DFT results

Formula  Space group  Case  Theory  Remark  ΔHf [eV/atom]
orthorhombic GaInSe₃  No. 36  -  rVV10  -  -0.51
monoclinic Cd₃Zn₅S₂Se₄Te₂  No. 8  -  vdW-DF3-opt1  doubtful: it includes the strain energy of another functional's geometry  -0.56
monoclinic ordered MoSe₁.₅Te₀.₅  No. 12  2D form, 1L  rVV10  -  -0.38
cubic RuOsTiSi  No. 216  -  DFT (PBEsol)  -  -0.79